First-principles data

formula & symmetry & case & theory & calculated band-gap energy [eV] \\
\hline
Cd3SbI3 & Pm & - & HSE12 & 1.77 \\
LaScAl2O6 & Imm2 & biaxially strained by -1.6% in the (001) plane & PBEsol & 3.62 \\
WAl4 & I4/m & - & mBEEF & 0.00 \\
ordered Cs0.5K0.5TiO6I & C2 & - & GW (G0W0@PBE) & 4.35 \\